First-principles data

Al3Sc (#221), V_Sc at the coherent (111) twin interface, a mirror twin, relative to its site in the bulk
functional: RPBE on rescaled r2SCAN geometries (VASP)
remark: not checked against measurements; the reference site may not be converged
E_seg (0.0 Å from the fault midplane, coordinated by 12 Al): -0.083 eV
E_seg (2.3 Å from the fault midplane, coordinated by 12 Al): -0.122 eV